First-principles data

Zr4TaNbW2C8 (P-1) / rSCAN (remark: doubtful: it includes the strain energy of another functional's geometry) / energy of mixing ΔE_mix (reference states: Zr₂NbWC₄ and Zr₂TaWC₄, both in space group C2/m): -0.025 meV atom⁻¹